Calculated properties

At the r2SCAN meta-GGA level, Ag3In3GaSb (space group Pm) shows a heat of formation of 0.1 eV per atom.

At the PET-OMAD-S (machine-learned potential) level, rhombohedral Sc4In3N7 (space group R-3m) (R-3m ordering, 29% unlike pairs) shows a heat of formation of -1.1 eV per atom.

According to DFT-LDA, rhombohedral InGaO3 (space group R3c) has a heat of formation of -2.1 eV per atom.

According to SCAN, trigonal CSi3 (space group P3m1) (remark: doubtful: it includes the strain energy of another functional's geometry) has a heat of formation of 0.3 eV per atom.

At the PET-OMat-S (machine-learned potential) level, trigonal NbAlC2 (space group P3m1) (remark: doubtful) shows a heat of formation of 0.0 eV per atom.

As measured, MoN (phase not stated) has a formation enthalpy of -17 kcal/mol. According to AM05, WC-type MoN (space group P-6m2) (remark: doubtful: it includes the strain energy of another functional's geometry) has a heat of formation of -0.6 eV per atom.

At the DFT (PBE) level, Hf2HgN2 (space group P4mm) shows a heat of formation of -0.8 eV per atom.

At the r2SCAN meta-GGA level, rhombohedral WHfCSi (space group R3m) shows a heat of formation of -0.3 eV per atom.